1. elementary step CNH₂* → CNH* + H* at the Si/Ti-terminated (0001) surface of Ti₅Si₃: rev-vdW-DF2 (remark: not checked against measurements; the program warned about an electronic state; an adsorbed atom has sunk below the surface) ΔE_rxn (species adsorbed separately) -1.72 eV
2. the gas-phase dissociative electron attachment e⁻ + Pt(CO)2(thf) → Pt(CO)2⁻ + THF, thf: tetrahydrofuran: B2GP-PLYP-D3(BJ)//ωB97X-D3(BJ) (remark: not checked against measurements) thermodynamic threshold energy at 0 K -0.49 eV
3. Ru(0001), with a quarter layer of O in hcp hollows (2×2), band of the antisymmetric deformation of CH3 bonded to Al and Ru (the lower in wavenumber of 2 such; one mode per cell) at the reacting site after the step AlMe3 → AlMe2* + Me*, 1.0 nm² cell: GGA-PBEsol (remark: not checked against measurements; the product may have lower forms) infrared band strength per cell for out-of-plane polarisation 0.1 km/mol
4. interstitial nickel impurity in amorphous hydrogenated silicon-rich nitride (SiN:H, 13% H), charge 0, mean over cells' lowest sites: r²SCAN (remark: this method missed its lab check; the glass is a bond-switching model) separation of the nickel atom from its closest neighbor 1.85 Å